DFT results

Within PBEsol, Mn2SnPb3 in No. 42 is found to have a mean distance from Pb to its 15 nearest neighbours of 3.322 Å.